Ba3Cu3Sc3InO12 [I222, no. 23] by r2SCAN+U -> magnetic moment 0.14 μB/atom
Ti6Sn2P [P-62m, no. 189] by DFT (r2SCAN) -> width of hyperbolic range 0.00 eV, mean interband ε2 from 800 to 2500 nm 41
Y6Ni13Al4 [Im-3m, no. 229] by DFT (r2SCAN) -> mean Bader charge (Y) 1.59 e, mean Bader charge (Ni) -1.14 e, mean Bader charge (Al) 1.31 e
Y2NiIrB2N2 [P-4m2, no. 115] by DFT (r2SCAN) (remark: metallic, and in good metals electrons carry most of the heat) -> electronic thermal conductivity by Wiedemann Franz at 300 K 25 W/(m K), bulk over shear modulus 1.86, longitudinal sound speed 6.60 km/s, transverse sound speed 3.69 km/s, mean sound speed 4.11 km/s, Debye temperature 534 K, minimum lattice thermal conductivity 1.5 W/(m K)
Ba2TaAs3 [Cmcm] by r2SCAN+rVV10 -> resistivity times mean free path along worst axis 104 ×10⁻¹⁶ Ω m²
Na3Y2CrO6 [C2/m] by r2SCAN+U -> other spins edge below the valence band top 0.99 eV, other spins edge above the conduction band bottom 0.50 eV
Ca2PdPt3Si4 [P-4m2, no. 115] by DFT (r2SCAN) -> resistivity times mean free path along worst axis 58.1 ×10⁻¹⁶ Ω m²
BaTaP [P4/nmm, no. 129] by r2SCAN+rVV10 -> nearest neighbours (Ta–P) 2.60 Å, nearest neighbours (Ba–P) 3.21 Å